Computed values

Formula	Space group	System	Theory	Result
Fe2CoNi	P4/mmm	-4.5% biaxial strain in the (110) plane, other dimensions held	PBEsol	mean distance to the nearest neighbour 2.318 Å; shortest distance from Fe to its first shell of neighbours 2.318 Å; longest distance from Fe to its first shell of neighbours 2.811 Å
Al<sub>3</sub>In<sub>2</sub>Sc<sub>2</sub>N<sub>7</sub>	Cm	-2.4% uniaxial strain along [010], other dimensions held	r2SCAN	mean distance to the nearest neighbour 2.067 Å; shortest distance from Sc to its first shell of neighbours 2.145 Å; longest distance from Sc to its first shell of neighbours 2.321 Å
CrCs<sub>2</sub>Br<sub>6</sub>	Fm-3m	+3% uniaxial strain along [110], other dimensions held	r2SCAN	mean distance to the nearest neighbour 2.790 Å; shortest distance from Cr to its first shell of neighbours 2.500 Å; longest distance from Cr to its first shell of neighbours 2.505 Å
AlGeTaO6	P42nm, #102	ε = +3% along [001], all other strain components zero	HSE06	mean distance to the nearest neighbour 1.924 Å; shortest distance from Ge to its first shell of neighbours 1.909 Å; longest distance from Ge to its first shell of neighbours 1.927 Å
AuPSe2	Pm	on the lattice of AuPS2	r²SCAN+D3(BJ)	mean distance to the nearest neighbour 2.211 Å; mean distance from the Se site to its first shell of neighbours 2.232 Å
Al<sub>2</sub>In<sub>3</sub>P<sub>3</sub>As<sub>2</sub>	R3m	-3.6% biaxial strain in the (0001) plane, other dimensions held	HSE06	mean distance to the nearest neighbour 2.431 Å; shortest distance from As to its first shell of neighbours 2.426 Å; longest distance from As to its first shell of neighbours 2.576 Å
Ag<sub>2</sub>PdY<sub>3</sub>	P4/mmm	on the lattice of Y3PdZn2	r2SCAN	mean distance to the nearest neighbour 3.050 Å; mean distance from the Ag site to its 14 nearest neighbours 3.286 Å
CaSbO<sub>3</sub>	R-3	+4.5% shear strain between [11-20] and [0001]	HSE06	mean distance to the nearest neighbour 2.082 Å; shortest distance from Ca to its first shell of neighbours 2.311 Å; longest distance from Ca to its first shell of neighbours 2.599 Å